Calculated properties

crystal  system  method  remark  result
InGaZnO4 with an amorphous structure  O atom (bonded to 1 In and 3 Ga; 3.83 Å from the defect) at interstitial H (charge -1; as H on metal; nearest metals Zn at 1.6 Å, Ga at 1.7 Å, Zn at 3.0 Å, Zn at 3.2 Å and Ga at 3.3 Å)  LAK on r2SCAN geometries  such values missed their lab check; a learned potential made the glass; usually not the lowest form at this charge  quadrupole coupling C_Q of ¹⁷O 1.81 MHz
amorphous In-Ga-Zn-O (In:Ga:Zn = 1:3:6)  O atom (bonded to 1 Ga and 2 Zn at 1.80 to 1.96 Å), non-defective cell, melt-quench realization 1  LAK on r2SCAN geometries  such values missed their lab check; a learned potential made the glass  quadrupole coupling C_Q of ¹⁷O 4.12 MHz
amorphous Ga-Zn oxide (Ga:Zn = 1:1)  O atom (bonded to 3 Ga; 2.94 Å from the defect) at an O vacancy (charge 0; the missing O was bonded to 3 Ga; nearest metals Ga at 1.5 Å, Ga at 1.7 Å, Ga at 2.7 Å, Zn at 3.1 Å and Zn at 3.2 Å)  r2SCAN  such values missed their lab check; a learned potential made the glass  quadrupole coupling C_Q of ¹⁷O 3.61 MHz; field-gradient asymmetry η 0.43
amorphous In-Ga-Zn-O (In:Ga:Zn = 3:1:1)  O atom (bonded to 2 In, 1 Ga and 1 Zn; 3.11 Å from the defect) at an O vacancy (charge 0; the missing O was bonded to 2 In and 2 Zn; nearest metals In at 1.7 Å, Zn at 2.1 Å, In at 2.2 Å, Zn at 2.6 Å and Ga at 3.2 Å)  LAK on r2SCAN geometries  such values missed their lab check; a learned potential made the glass  quadrupole coupling C_Q of ¹⁷O 2.77 MHz
indium zinc oxide (amorphous, 1 In per 5 Zn)  O atom (bonded to 2 In and 2 Zn; 3.16 Å from the defect) at an O vacancy (charge 0; the missing O was bonded to 3 In; nearest metals In at 1.8 Å, In at 1.9 Å, In at 2.3 Å, Zn at 3.1 Å and Zn at 3.2 Å)  LAK on r2SCAN geometries  such values missed their lab check; a learned potential made the glass  quadrupole coupling C_Q of ¹⁷O -2.44 MHz
amorphous In-Ga-Zn-O (In:Ga:Zn = 4:2:3)  O atom (bonded to 3 In and 1 Zn at 2.07 to 2.20 Å), non-defective cell, melt-quench realization 1  HSE06 on r2SCAN geometries  such values missed their lab check; a learned potential made the glass  quadrupole coupling C_Q of ¹⁷O -1.89 MHz
amorphous In-Ga-Zn-O (In:Ga:Zn = 1:1:4)  O atom (bonded to 1 In and 3 Zn; 2.86 Å from the defect) at interstitial H (charge -1; as H on metal; nearest metals Zn at 1.7 Å, Zn at 1.8 Å, Zn at 2.2 Å, Zn at 2.7 Å and Zn at 2.9 Å)  HSE06 on r2SCAN geometries  such values missed their lab check; a learned potential made the glass; usually not the lowest form at this charge  quadrupole coupling C_Q of ¹⁷O -3.52 MHz
amorphous In-Ga-Zn-O (In:Ga:Zn = 2:1:1)  O atom (bonded to 4 In; 2.82 Å from the defect) at an O vacancy holding two H (charge 0; as two H on metals; the missing O was bonded to 2 In and 2 Zn; nearest metals Zn at 2.0 Å, In at 2.1 Å, In at 2.2 Å, Zn at 2.5 Å and Zn at 3.4 Å)  HSE06 on r2SCAN geometries  such values missed their lab check; a learned potential made the glass  quadrupole coupling C_Q of ¹⁷O 2.32 MHz
amorphous In-Ga-Zn-O (In:Ga:Zn = 3:1:2)  O atom (bonded to 2 Ga and 1 Zn; to 1 In, 2 Ga and 1 Zn without the defect; 2.70 Å from the defect) at an O vacancy (charge +2; the missing O was bonded to 1 In, 1 Ga and 2 Zn; nearest metals Ga at 1.9 Å, In at 2.4 Å, Zn at 2.4 Å, Zn at 2.9 Å and Zn at 3.0 Å)  LAK on r2SCAN geometries  such values missed their lab check; a learned potential made the glass; includes a lasting rearrangement of the glass  quadrupole coupling C_Q of ¹⁷O 4.92 MHz
indium zinc oxide (amorphous, 1 In per 1 Zn)  O atom (bonded to 3 In and 1 Zn; 3.78 Å from the defect) at interstitial H (charge -1; as a hydroxyl; nearest metals Zn at 2.4 Å, Zn at 2.5 Å, In at 2.5 Å, In at 2.6 Å and In at 2.7 Å)  LAK on r2SCAN geometries  such values missed their lab check; a learned potential made the glass; it may ionize in a larger cell; metals trap two of the electrons, and in HSE06 such forms are almost never as stable as charge +1; includes a lasting rearrangement of the glass  quadrupole coupling C_Q of ¹⁷O 1.73 MHz
amorphous In-Ga-Zn-O (In:Ga:Zn = 2:2:1)  O atom (bonded to 2 Ga and 1 Zn at 1.79 to 2.02 Å), non-defective cell, melt-quench realization 7  r2SCAN with semicore states  such values missed their lab check; a learned potential made the glass  quadrupole coupling C_Q of ¹⁷O 5.35 MHz
indium gallium oxide (amorphous, 1 In per 2 Ga)  O atom (bonded to 1 In and 2 Ga; 1.80 Å from the defect) at interstitial H (charge +1; as a hydroxyl; nearest metals Ga at 2.3 Å, In at 2.5 Å, In at 2.5 Å, Ga at 2.7 Å and Ga at 2.9 Å)  LAK on r2SCAN geometries  such values missed their lab check; a learned potential made the glass  quadrupole coupling C_Q of ¹⁷O -4.41 MHz
gallium zinc oxide (amorphous, 2 Ga per 1 Zn)  O atom (bonded to 3 Ga at 1.87 to 1.93 Å) (the lower in coupling of 2 such), non-defective cell, melt-quench realization 1  r2SCAN with semicore states  such values missed their lab check; a learned potential made the glass  quadrupole coupling C_Q of ¹⁷O 5.57 MHz
Ga2O3 with an amorphous structure  O atom (bonded to 3 Ga; 3.17 Å from the defect) at interstitial H (charge -1; as a hydroxyl; nearest metals Ga at 2.4 Å, Ga at 2.5 Å, Ga at 2.5 Å, Ga at 2.6 Å and Ga at 2.7 Å)  HSE06 on r2SCAN geometries  such values missed their lab check; a learned potential made the glass; metals trap two of the electrons, and in HSE06 such forms are almost never as stable as charge +1; includes a lasting rearrangement of the glass  quadrupole coupling C_Q of ¹⁷O 5.26 MHz
amorphous In-Ga oxide (In:Ga = 3:1)  O atom (bonded to 4 In; 3.29 Å from the defect) at interstitial H (charge +1; as a hydroxyl; nearest metals In at 2.5 Å, In at 2.6 Å, In at 2.8 Å, In at 2.9 Å and In at 2.9 Å)  LAK on r2SCAN geometries  such values missed their lab check; a learned potential made the glass  quadrupole coupling C_Q of ¹⁷O 3.05 MHz
amorphous In-Ga-Zn oxide (In:Ga:Zn = 5:1:6)  O atom (bonded to 2 In, 1 Ga and 1 Zn at 1.93 to 2.22 Å), defect-free, quenched sample 3  r2SCAN  such values missed their lab check; a learned potential made the glass; the sign means little, as η is near 1  quadrupole coupling C_Q of ¹⁷O -2.03 MHz; field-gradient asymmetry η 0.99